Calculated properties

compound & system & functional & remark & reactive adsorption energy from the gas (negative if exothermic) [eV] \\
\hline
acetylacetone (enol) adsorbed on bare rutile TiO2(110) & coverage 0.87 per nm², reacted: split into C5H7O2 (on Ti) and H (on O), 1 O-H bond opened & RPBE-D3//r2SCAN+rVV10 & depends on the slab's thickness; other products may be lower & -1.68 \\
SiCl$_{2}$ adsorbed on Cl-terminated Si(100)-(2×1) with one Cl per dimer atom & coverage 0.85 per nm², reacted: SiCl3 (with Cl from the surface, on Si) & RPBE-D3//r2SCAN+rVV10 & not checked against measurements; other products may be lower & -1.15 \\